Calculations on ordered Na0.5Li0.5NbS2 [P-3m1, No. 164] with TPSS yield a theoretical smallest direct gap of 1.562 eV.